First-principles data

PBE disordered spins, mean field gives Mn5PtSn2 (space group P4/mmm, No. 123) (transition: Néel) a mean-field Néel temperature from disordered spins of 276 K. PBE disordered spins, mean field predicts that MnInAs (space group P4/nmm) (transition: Néel) has a mean-field Néel temperature from disordered spins of 1026 K. r2SCAN disordered spins, mean field gives RbFeO2 (space group Pna2_1, No. 33) (transition: Néel) a mean-field Néel temperature from disordered spins of 1757 K. r2SCAN disordered spins, mean field gives ThFe2Si2 (space group I4/mmm, No. 139) (transition: Néel) a mean-field Néel temperature from disordered spins of 933 K. r2SCAN disordered spins, mean field predicts that BaFe2O4 (space group Ama2, No. 40) (transition: Néel) has a mean-field Néel temperature from disordered spins of 1736 K. r2SCAN disordered spins, mean field gives alpha-Fe2O3 (space group R-3c) (transition: Néel) a mean-field Néel temperature from disordered spins of 1343 K. a cell of disordered spins (PBE+U, then mean field) predicts that Gd2Sc2OsCl4 (space group Cc, No. 9) (transition: Néel) has a mean-field Néel temperature from disordered spins of 41 K. r2SCAN disordered spins, mean field gives Mn3IrC (space group Pm-3m, No. 221) (transition: Néel) a mean-field Néel temperature from disordered spins of 453 K.